DFT results

Task: estimate the RPBE//rev-vdW-DF2 result for the reaction Ru(hfac)2(CO)2(g) + CH3CH(CH3)OH(g) → Ru(s) + 2 Hhfac(g) + CH3C(CH3)O(g) + 2 CO(g) (Hhfac: hexafluoroacetylacetone (enol), hfac: hexafluoroacetylacetonate) (remark: this method missed its lab check, putting depositions too far uphill).
Answer: electronic reaction energy 1.96 eV, reaction free energy with each gas at 1 bar (200 °C) -0.85 eV, reaction free energy with each gas at 1 bar (300 °C) -1.38 eV and reaction free energy with each gas at 1 bar (400 °C) -1.90 eV